Computed values

Within r2SCAN meta-GGA, NiAs-type MnSb in P63/mmc is found to have a r²SCAN-calculated μ_0M_s of 1.00 T.

Ga2Fe6B in P-3m1 was studied in r2SCAN meta-GGA, where its r²SCAN-calculated μ_0M_s equals 1.59 T, its self-consistent r2SCAN anisotropy field equals 0.8 T, its upper bound on (BH)_max from self-consistent r2SCAN equals 505 kJ/m³ and its dimensionless magnetic hardness calculated self-consistently with r²SCAN equals 0.51.

Within r2SCAN meta-GGA, Fe3Ta2Ge in P63/mmc is found to have a r²SCAN-calculated μ_0M_s of 0.00 T.

Within r2SCAN meta-GGA, CoFe8 in I4/mmm is found to have a r²SCAN-calculated μ_0M_s of 2.58 T.

Within r2SCAN meta-GGA, Bi2MnY6 in P-62m is found to have a r²SCAN-calculated μ_0M_s of 0.06 T.

Within r2SCAN meta-GGA, HfFe3B2 in P6/mmm is found to have a r²SCAN-calculated μ_0M_s of 0.79 T, a self-consistent r2SCAN anisotropy field of 3.7 T, an upper bound on (BH)_max from self-consistent r2SCAN of 126 kJ/m³ and a dimensionless magnetic hardness calculated self-consistently with r²SCAN of 1.52.

Mn7GeN2 in P4/mmm was studied in r2SCAN meta-GGA, where its r²SCAN-calculated μ_0M_s equals 0.24 T, its self-consistent r2SCAN anisotropy field equals -8.3 T, its upper bound on (BH)_max from self-consistent r2SCAN equals 0 kJ/m³ and its dimensionless magnetic hardness calculated self-consistently with r²SCAN equals 0.00.

L10 NiPt in P4/mmm was studied in r2SCAN meta-GGA, where its r²SCAN-calculated μ_0M_s equals 0.58 T, its self-consistent r2SCAN anisotropy field equals 14.1 T, its upper bound on (BH)_max from self-consistent r2SCAN equals 67 kJ/m³ and its dimensionless magnetic hardness calculated self-consistently with r²SCAN equals 3.49.